Simulation summary

PdAs₂ (palladium diarsenide) (#15)
functional: PET-MAD-S 1.6 (machine-learned potential)
formation energy per atom: -0.31 eV/atom

PbSr₄S₅ (#139)
functional: rSCAN
remark: doubtful: it includes the strain energy of another functional's geometry
formation energy per atom: -2.10 eV/atom

MgSmZn (P-62m)
functional: DFT (PBEsol)
formation energy per atom: -0.20 eV/atom

Zn₃PbTeSe₂S (#6)
functional: MACE-MPA-0 (machine-learned potential)
formation energy per atom: -0.54 eV/atom

ScTaO4 (P21/c)
functional: DFT (r2SCAN)
formation energy per atom: -3.48 eV/atom

AlNbO₄ (aluminium niobate) (#65)
functional: RPA@r2SCAN
formation energy per atom: -2.97 eV/atom

WMo3C4 (Pmm2)
functional: hybrid DFT (HSE06)
formation energy per atom: -0.19 eV/atom

Hf2PdCu (P4/mmm)
functional: hybrid DFT (HSE06)
remark: doubtful: it includes the strain energy of another functional's geometry
formation energy per atom: -0.37 eV/atom

CdNaCs₂F₆ (#225)
functional: SevenNet-0 (machine-learned potential)
formation energy per atom: -2.34 eV/atom

GeSi₃C₃Sn (#8)
functional: WC
remark: doubtful: it includes the strain energy of another functional's geometry
formation energy per atom: 0.29 eV/atom

Zn₃BeSeTe₃ (#160)
functional: PET-MAD-S 1.6+D3(BJ) (machine-learned potential)
formation energy per atom: -0.55 eV/atom

AgCd2AlSe4 (I-42m)
functional: OFR2
formation energy per atom: -0.66 eV/atom

Al₄CuMo₃ (#123)
functional: hybrid DFT (HSE06)
remark: doubtful: it includes the strain energy of another functional's geometry
formation energy per atom: -0.14 eV/atom

Al₃In₂AsP₄ (#160)
functional: DFT (PBEsol)
formation energy per atom: -0.39 eV/atom

MgAg₂SiTe₄ (#121)
functional: SevenNet-l3i5 (machine-learned potential)
formation energy per atom: -0.29 eV/atom

CaLaTi4Ir6 (I4/mmm)
functional: PET-MAD-S 1.6 (machine-learned potential)
formation energy per atom: -0.88 eV/atom

Sc3TaO7 (C2221)
functional: hybrid DFT (HSE06)
formation energy per atom: -3.44 eV/atom

ZnMgSeTe (#9)
functional: DFT (PBEsol)
formation energy per atom: -0.76 eV/atom

Rb3Al2GaBi3H3 (R3)
functional: MACE-MPA-0 (machine-learned potential)
formation energy per atom: -0.26 eV/atom

Mo₂NbTaP₄ (#25)
functional: mBEEF
formation energy per atom: -0.74 eV/atom

AlCsTe₂ (#15)
functional: PET-OMAD-S (machine-learned potential)
formation energy per atom: -0.80 eV/atom

Mg₃CdO₄ (#166)
functional: hybrid DFT (HSE06)
formation energy per atom: -2.31 eV/atom

SnYN₂ (#166)
functional: DFT (PBEsol)
formation energy per atom: -0.57 eV/atom

quaternary Heusler CoFeVSi
functional: SevenNet-l3i5 (machine-learned potential)
formation energy per atom: -0.49 eV/atom